DFT results

Crystal; Symmetry; Theory; Remark; Energy of mixing from GaN and AlN in the F-43m structure [meV/atom]
CuAu-ordered AlGaN2; P-4m2, No. 115; PW91; doubtful: it includes the strain energy of another functional's geometry; 1.770
Al3GaN4; P-43m, No. 215; PBEsol; -; 1.138
Al3Ga5N8; I-4m2, No. 119; r2SCAN; -; 1.544